DFT results

Crystal  System  Method  Remark  Result
amorphous In-Ga-Zn oxide (In:Ga:Zn = 3:2:1)  O atom (bonded to 1 In and 3 Ga; to 3 Ga without the defect; 2.56 Å from the defect) at interstitial H (charge -1; as a hydroxyl; nearest metals Ga at 2.5 Å, Ga at 2.6 Å, Ga at 2.6 Å, In at 2.8 Å and In at 2.8 Å)  LAK on r²SCAN geometries  such values missed their lab check; a learned potential made the glass; it may ionize in a larger cell; metals trap two of the electrons, and in HSE06 such forms are almost never as stable as charge +1; includes a lasting rearrangement of the glass  C_Q (e²qQ/h) of ¹⁷O -3.23 MHz
amorphous In-Ga mixed oxide with a molar In-to-Ga ratio of 3:1  O atom (bonded to 4 In; 2.80 Å from the defect) at an O vacancy holding one H (charge +1; as H on metal; the missing O was bonded to 3 In and 1 Ga; nearest metals In at 2.1 Å, Ga at 2.2 Å, In at 2.2 Å, In at 2.5 Å and In at 3.4 Å)  r²SCAN  such values missed their lab check; a learned potential made the glass  C_Q (e²qQ/h) of ¹⁷O 2.30 MHz; asymmetry parameter η of the electric field gradient tensor 0.67
amorphous In-Ga-Zn-O (In:Ga:Zn = 4:2:3)  O atom (bonded to 1 In and 2 Ga; to 3 In and 1 Ga without the defect; 2.78 Å from the defect) at an O vacancy with one H 2.8 Å away (charge -1; as H on metal; the missing O was bonded to 3 In; the metals nearest to the vacant site are In at 1.9 Å, In at 2.0 Å, In at 2.5 Å, In at 3.1 Å and In at 3.2 Å)  r²SCAN  such values missed their lab check; a learned potential made the glass; metals trap two of the electrons, and in HSE06 such forms are almost never as stable as charge +1  C_Q (e²qQ/h) of ¹⁷O 2.86 MHz; asymmetry parameter η of the electric field gradient tensor 0.79
amorphous In-Ga mixed oxide with a molar In-to-Ga ratio of 2:1  O atom (bonded to 2 In and 2 Ga; to 3 In and 1 Ga without the defect; 2.03 Å from the defect) at an O vacancy (charge +2; the missing O was bonded to 2 In and 1 Ga; nearest metals Ga at 2.0 Å, In at 2.2 Å, In at 2.6 Å, In at 3.0 Å and Ga at 3.4 Å)  r²SCAN  such values missed their lab check; a learned potential made the glass  C_Q (e²qQ/h) of ¹⁷O 2.75 MHz; asymmetry parameter η of the electric field gradient tensor 0.70
amorphous In-Ga-Zn oxide (In:Ga:Zn = 1:1:2)  O atom (bonded to 1 In, 2 Ga and 1 Zn; 3.16 Å from the defect) at interstitial H (charge -1; as a hydroxyl; nearest metals Zn at 2.5 Å, Ga at 2.5 Å, Zn at 2.6 Å, Ga at 2.7 Å and Zn at 2.8 Å)  LAK on r²SCAN geometries  such values missed their lab check; a learned potential made the glass; metals trap two of the electrons, and in HSE06 such forms are almost never as stable as charge +1; includes a lasting rearrangement of the glass  C_Q (e²qQ/h) of ¹⁷O -2.54 MHz
amorphous Ga-Zn mixed oxide with a molar Ga-to-Zn ratio of 1:2  O atom (bonded to 1 Ga and 3 Zn; 3.21 Å from the defect) at interstitial H (charge +1; as a hydroxyl; nearest metals Zn at 2.2 Å, Ga at 2.5 Å, Zn at 2.5 Å, Zn at 2.9 Å and Ga at 3.0 Å)  r²SCAN  such values missed their lab check; a learned potential made the glass  C_Q (e²qQ/h) of ¹⁷O -3.43 MHz; asymmetry parameter η of the electric field gradient tensor 0.55
amorphous In-Ga oxide (In:Ga = 1:1)  O atom (bonded to 2 In and 1 Ga; 2.24 Å from the defect) at an O vacancy (charge +2; the missing O was bonded to 1 In and 2 Ga; nearest metals In at 2.2 Å, Ga at 2.4 Å, Ga at 2.8 Å, In at 2.9 Å and In at 3.4 Å)  LAK on r²SCAN geometries  such values missed their lab check; a learned potential made the glass; includes a lasting rearrangement of the glass  C_Q (e²qQ/h) of ¹⁷O 4.13 MHz
amorphous Ga2O3  O atom (bonded to 3 Ga at 1.86 to 1.94 Å) (the lower in coupling of 2 such), defect-free, quenched sample 6  LAK on r²SCAN geometries  such values missed their lab check; a learned potential made the glass  C_Q (e²qQ/h) of ¹⁷O 5.16 MHz
amorphous In-Ga oxide (In:Ga = 1:2)  O atom (neighbours Ga at 1.78 Å (which has 4 O), In at 2.11 Å (5 O), In at 2.15 Å (6 O); 2.78 Å from the defect) at an O vacancy holding one H (charge +1; as H on metal; the missing O was bonded to 3 Ga; nearest metals Ga at 1.6 Å, Ga at 2.8 Å, Ga at 2.9 Å, In at 3.1 Å and Ga at 3.5 Å)  HSE06 on r²SCAN geometries  such values missed their lab check; a learned potential made the glass  C_Q (e²qQ/h) of ¹⁷O 5.01 MHz; asymmetry parameter η of the electric field gradient tensor 0.74
amorphous Ga-Zn mixed oxide with a molar Ga-to-Zn ratio of 1:1  O atom (bonded to 2 Ga and 1 Zn; to 2 Ga and 2 Zn without the defect; 2.68 Å from the defect) at interstitial H (charge +1; as a hydroxyl; nearest metals Zn at 2.3 Å, Zn at 2.4 Å, Zn at 2.4 Å, Zn at 2.6 Å and Ga at 3.6 Å)  LAK on r²SCAN geometries  such values missed their lab check; a learned potential made the glass  C_Q (e²qQ/h) of ¹⁷O 5.20 MHz
amorphous In-Ga oxide (In:Ga = 1:5)  O atom (bonded to 1 In and 3 Ga; 3.78 Å from the defect) at interstitial H (charge +1; as a hydroxyl; nearest metals Ga at 2.3 Å, In at 2.4 Å, Ga at 2.5 Å, In at 2.7 Å and Ga at 2.8 Å)  r²SCAN  such values missed their lab check; a learned potential made the glass; the sign means little, as η is near 1  C_Q (e²qQ/h) of ¹⁷O 2.48 MHz; asymmetry parameter η of the electric field gradient tensor 0.91
amorphous In-Ga-Zn-O (In:Ga:Zn = 2:3:1)  O atom (bonded to 2 In and 1 Zn at 1.95 to 2.08 Å), quenched structure 7, no defects  r²SCAN with semicore states  such values missed their lab check; a learned potential made the glass  C_Q (e²qQ/h) of ¹⁷O 5.31 MHz